Task: estimate the r2SCAN meta-GGA result for ZrRu2O5 (Cmcm).
Answer: crystal density 6.25 g/cm^3, E$_{hull}$ (compound itself excluded from the hull) 284 meV/atom, cohesion energy 5.85 eV/atom and density of states at the Fermi energy 0.24 per eV per atom

Q: What does r²SCAN+rVV10 give for Nb$_{2}$VS$_{4}$ (Pmma)?
A: The crystal density is 5.08 g/cm^3, the E$_{hull}$ (compound itself excluded from the hull) is -12 meV/atom and the cohesion energy is 5.79 eV/atom.

Task: estimate the r2SCAN meta-GGA result for CuZr$_{2}$N$_{3}$ (Immm).
Answer: crystal density 6.59 g/cm^3, E$_{hull}$ (compound itself excluded from the hull) 100 meV/atom and cohesion energy 6.25 eV/atom

Task: estimate the r2SCAN meta-GGA result for TiCu$_{2}$Au (Pmmn).
Answer: crystal density 11.02 g/cm^3, E$_{hull}$ (compound itself excluded from the hull) 16 meV/atom, cohesion energy 4.20 eV/atom and density of states at the Fermi energy 0.54 per eV per atom